Na4CrFe3O8 [P-1] by PBE+U -> lattice constant a 5.285 Å, lattice constant b 5.689 Å, lattice constant c 6.110 Å